ωB97M-V//r²SCAN+rVV10 gives bis(ethylcyclopentadienyl)ruthenium adsorbed on a full inhibitor layer of hexamethyldisilazane (bound by SiMe3(NHSiMe3) + H* → SiC3H9* + SiC3H11N; 2.8 per nm²), less one molecule per cell, on a-SiO2 slab with 4.1 surface OH per nm² (1.45 nm² supercell) (remark: not checked against measurements; one patch of a glass that a learned potential made; the slab has a lower form) an energy change on adsorption of the intact molecule (negative if bound) of -0.83 eV. optB88-vdW//r²SCAN+rVV10 gives Mo(C6H6)2 adsorbed on a full inhibitor layer of acetic acid (bound by AcOH → C2H3O* + O* + ½ H2; 3.9 per nm²) on bare (110) face of molybdenum (1.54 nm² supercell) (remark: not checked against measurements; a structure isn't fully relaxed) an energy change on adsorption of the intact molecule (negative if bound) of -1.33 eV. r²SCAN+rVV10 gives tricarbonyl(1,3-cyclohexadiene)ruthenium adsorbed on a full inhibitor layer of butanethiol (bound by BuSH → C4H9S* + ½ H2; 5.7 per nm²), less one molecule per cell, on bare (0001) face of ruthenium (1.57 nm² supercell) (remark: not checked against measurements) an energy change on adsorption of the intact molecule (negative if bound) of -0.49 eV. HSE06-D3(BJ)//r²SCAN+rVV10 gives (tert-butyl)phosphine adsorbed on amorphous Si3N4 with 4.3×10¹⁴ cm⁻² NH2 and 4.3×10¹⁴ cm⁻² NH (1.16 nm² supercell) (remark: not checked against measurements; one patch of a glass that a learned potential made; the slab has a lower form) an energy change on adsorption of the intact molecule (negative if bound) of -0.65 eV. optB88-vdW//r²SCAN+rVV10 predicts that tetrakis(ethylmethylamido)hafnium adsorbed on a full inhibitor layer of pyridine (bound by pyridine → C5H4N* + ½ H2; 4.7 per nm²) on bare (110) face of tungsten (1.48 nm² supercell) (remark: not checked against measurements) has an energy change on adsorption of the intact molecule (negative if bound) of -0.94 eV. RPBE//r²SCAN+rVV10 predicts that bis(hexafluoroacetylacetonato)copper adsorbed on bare (111) face of copper (1.48 nm² supercell) (remark: not checked against measurements; a lower, reacted state exists; the adsorbed molecule has a nearly broken bond) has an energy change on adsorption of the intact molecule (negative if bound) of 1.27 eV. HSE06-D3(BJ)//r²SCAN+rVV10 gives MoOF4 adsorbed on a-HfO2 slab with 6.7 surface OH per nm² (1.19 nm² supercell) (remark: not checked against measurements; includes a rearrangement of the surface; one patch of a glass that a learned potential made; the adsorbed molecule has a nearly broken bond) an energy change on adsorption of the intact molecule (negative if bound) of -2.30 eV. optB88-vdW//r²SCAN+rVV10 predicts that tetrakis(ethylmethylamido)hafnium adsorbed on amorphous MoO3 surface bearing 4.1 OH groups per square nanometer, a model of the native oxide on Mo metal (1.46 nm² supercell) (remark: not checked against measurements; an electron probably moves on adsorption; one patch of a glass that a learned potential made) has an energy change on adsorption of the intact molecule (negative if bound) of -2.35 eV. HSE06-D3(BJ)//r²SCAN+rVV10 predicts that H2 adsorbed on a full inhibitor layer of acetylacetone (enol) (bound by Hacac + OH* → C5H7O2* + H2O; 3.1 per nm²) on a-Ta2O5 slab with 4.7 surface OH per nm² (1.27 nm² supercell) (remark: r2SCAN+rVV10 missed its lab check on layers' densities and losses; one patch of a glass that a learned potential made; the slab has a lower form) has an energy change on adsorption of the intact molecule (negative if bound) of -0.12 eV. optB88-vdW//r²SCAN+rVV10 predicts that tricarbonyl(trimethylenemethane)ruthenium adsorbed on a full inhibitor layer of (dimethylamino)trimethylsilane (bound by SiMe3(NMe2) + H* → SiC3H9* + C2H7N; 2.7 per nm²), less one molecule per cell, on a-Al2O3 slab with 7.2 surface OH per nm² (1.11 nm² supercell) (remark: not checked against measurements; one patch of a glass that a learned potential made; the slab has a lower form) has an energy change on adsorption of the intact molecule (negative if bound) of -0.95 eV. rev-vdW-DF2//r²SCAN+rVV10 predicts that HfCl4 adsorbed on a full inhibitor layer of bis(dimethylamino)dimethylsilane (bound by SiMe2(NMe2)2 → SiC4H12N* + C2H6N*; 1.1 per nm²) on bare TiN(100) slab (1.78 nm² supercell) (remark: not checked against measurements; its electronic state is in doubt) has an energy change on adsorption of the intact molecule (negative if bound) of -2.54 eV. r²SCAN+rVV10 predicts that (ethylcyclopentadienyl)(pyrrolyl)ruthenium adsorbed on bare Co(0001) (0.84 nm² cell) (remark: crowded by its periodic images; the adsorbed molecule has a nearly broken bond) has an energy change on adsorption of the intact molecule (negative if bound) of -2.86 eV. HSE06-D3(BJ)//r²SCAN+rVV10 predicts that dicarbonyl(cyclopentadienyl)(ethyl)ruthenium adsorbed on AlN(0001) with 75% of the surface Al atoms bearing NH2 and 25% bearing NH3 (1.00 nm² supercell) (remark: not checked against measurements; the polar slab has an unscreened field) has an energy change on adsorption of the intact molecule (negative if bound) of -0.65 eV. HSE06-D3(BJ)//r²SCAN+rVV10 gives HfCl4 adsorbed on a full inhibitor layer of ethanol (bound by EtOH + OH* → C2H5O* + H2O; 4.1 per nm²) on a-TiO2 slab with 4.1 surface OH per nm² (1.46 nm² supercell) (remark: not checked against measurements; includes a rearrangement of the surface; one patch of a glass that a learned potential made) an energy change on adsorption of the intact molecule (negative if bound) of -1.94 eV. optB88-vdW//r²SCAN+rVV10 predicts that dicarbonyl(methylcyclopentadienyl)(nitrosyl)molybdenum adsorbed on native copper oxide modeled as Cu2O(100) with 5.6 bridging OH nm⁻² (1.43 nm² supercell) (remark: not checked against measurements) has an energy change on adsorption of the intact molecule (negative if bound) of -0.94 eV.